GaMn (space group Pm-3m) | DFT-PBEsol (remark: not the ground state; doubtful) | DOS within ~0.4 eV of E_F: 1.387 states/eV per atom
Ta3VSe10 (space group Pm), at 5 GPa | DFT-PBEsol | DOS within ~0.4 eV of E_F: 0.442 states/eV per atom
TiMo3Se4Te4 (space group #156), -1% biaxial strain in the (0001) plane | SCAN | DOS within ~0.4 eV of E_F: 0.295 states/eV per atom
NaFeMnO4 (sodium iron manganese oxide) (space group #74), -0.75% uniaxial strain along [001] | DFT-PBEsol | DOS within ~0.4 eV of E_F: 0.346 states/eV per atom | spin polarisation in the vicinity of the Fermi level: -9.08 % | maximum atom-resolved spin moment: 3.835 μ_B
AuSbAsI (space group #156), at 2 GPa | DFT-PBE | DOS within ~0.4 eV of E_F: 0.461 states/eV per atom
La2NiAl8 intermetallic (space group #123), +3.38% shear strain between [001] and [110] | MS2 | DOS within ~0.4 eV of E_F: 0.376 states/eV per atom
delta-MoN (space group P63mc), -1.5% biaxial strain in the (0001) plane, other dimensions held | DFT-PBE | DOS within ~0.4 eV of E_F: 0.410 states/eV per atom | strain energy E_s: 11.32 meV/atom | average in-plane stress (tensile positive): -11.72 GPa
α-PdCl2, on the lattice of CrCl2 | optB88-vdW (remark: doubtful) | DOS within ~0.4 eV of E_F: 0.438 states/eV per atom